Simulation summary

| Crystal | Space group | System | Theory | Remark | Atomic volume change ΔΩ/Ω0 [%] |
|---|---|---|---|---|---|
| ordered In0.625Ga0.375P0.5As0.5 | P3m1, #156 | Sn dopant on an In site (site 3 of 5), 1 out of 15 | r2SCAN | doubtful: the cell may not be fully relaxed | 0.398 |
| Ca2AuN | Cmcm, #63 | Bi dopant on an Au site, Bi doping level: 25% | r2SCAN | - | 3.918 |